Simulation summary

Crystal  Space group  Theory  Average distance between Y and its 12 nearest neighbours [angstrom]  Average distance between Lu and its 12 nearest neighbours [angstrom]
Mg2YLu3  C2, no. 5  PBEsol  3.359  3.357